Computed values

We ran DFT-r2SCAN on an O atom (bonded to 2 In and 2 Zn at 1.95 to 2.50 Å) in amorphous InGaZnO<sub>4</sub> generated with a cooling rate of 270 K/ps (quenched sample no. 8, free of defects) (remark: such values missed their lab check; a learned potential made the glass) and found that its oxygen-17 quadrupolar coupling C_Q is 2.16 MHz and its electric field gradient asymmetry parameter is 0.50.